1. Ag4InBi3Sb4 (#6): DFT-PBEsol ⟨d⟩ from the Bi site to its 15 NNs 3.470 Å